## Ca2SnHfO6 (P4mm)
MACE-MPA-0 (machine-learned potential) results
atomic volume: 14 Å³/atom

## GeBiSbTe4, As substituting for Te (next to 3 Bi and 3 Sb) in a sheet, 6.25% As
GGA-PBE results
remark: doubtful
WF: 5.1 eV

## CoCu<sub>2</sub> (Fm-3m)
rev-vdW-DF2 results
calculated E<sub>g</sub>: 0.0 eV

## Ba2SnTiO6 (Fm-3m), neutral Ti-on-Ba antisite, 30-atom cell
r²SCAN results
net spin magnetization integrated over the cell: 2 μ_B
largest atomic spin magnetic moment: 1.143 μ_B

## TaRu<sub>3</sub> (Pm-3m), neutral Ta vacancy, tantalum-rich, 32 atoms/cell
MACE-MPA-0 (machine-learned potential) results
ΔE<sub>f</sub>: 4.4 eV

## monoclinic Ga<sub>2</sub>O<sub>3</sub>, (110)-oriented surface, 12.0-Å-thick slab
GGA-PBE results
EA: 5.0 eV
lab value: Ga2O3 (C2/m): electron affinity 4 eV

## Ag<sub>12</sub>Sn<sub>3</sub>Sb (Pmm2), neutral Sn vacancy (site 1 of 3), supercell of 32 atoms
GGA-PBEsol results
near-Fermi-level density of states (DOS, window half-width ≈ 0.4 eV): 0.281 states/eV per atom

## In<sub>3</sub>AlN<sub>4</sub> (Pm)
optB86b-vdW results
calculated widest gap in the density of states around E<sub>F</sub>: 0.392 eV
calculated HOMO-LUMO energy gap ΔE<sub>HL</sub>: 0.392 eV